When Nb3N5 in Cmcm, No. 63 is calculated with LDA (remark: doubtful: it includes the strain energy of another functional's geometry), the energy of formation is -1.4 eV per atom.

When the B3N2As (100) surface in Imm2, No. 44 (4.3 Å thick film) is calculated with PBE, the mean distance to the nearest neighbour is 1.612 Å, the distance between the film's outermost nuclei is 3.742 Å and the shortest distance between two atoms is 1.475 Å.

When In on the Al site (next to 1 As and 3 P) in Al2PAs in R3m, No. 160 (site fraction 1/14) is calculated with PBE (remark: doubtful: it includes the strain energy of another functional's geometry), the substitution energy is 0.7 eV.

When SiSn in P1 is calculated with r2SCAN, the density of states within about 0.4 eV of the Fermi level is 0.067 states/eV per atom.

When a (100) slab of zirconium germanate (ZrGeO4) in Cmmm, No. 65 (9.8 Å thick film) is calculated with rigid-ion Morse (force field), the surface energy is 2.3 J/m².

We ran SevenNet-l3i5 (machine-learned potential) on In on the Pb site in SiPb in P6_3mc, No. 186 (site fraction 1/18) and found that its substitution energy is -0.4 eV.

When the SnSiO4 (100) surface in Pmn2_1, No. 31 (4.5 Å thick film) is calculated with PBEsol (remark: doubtful: it includes the strain energy of another functional's geometry), the surface energy is 2.0 J/m².

When the (100) surface of ThCoSi3 in I4mm (12.4 Å film) is calculated with r2SCAN+rVV10, the surface energy is 1.6 J/m².

We ran PBEsol on the Ge2SiC (11-20) surface in R3m, No. 160 (3.5 Å thick film) and found that its ionization potential is 4.8 eV.

When BiSb3Te6 in Pm, No. 6 is calculated with PBE+D3(BJ), the lattice constant a is 7.456 Å, the lattice constant b is 4.298 Å, the lattice constant c is 10.32 Å, the density is 6.930 g/cm³, the mean distance to the nearest neighbour is 3.031 Å and the β of the conventional cell is 103.9 °.

When Mg2Ge3O8 in C2/m, No. 12 is calculated with MACE-MPA-0+D3(BJ) (machine-learned potential), the bulk modulus is 142 GPa.

We ran mBJ on Bi on the Ge site (site 1 of 3) in Ge3SiO8 in P2, No. 3 (site fraction 1/6) and found that its largest spin moment on one atom is 0.208 μB.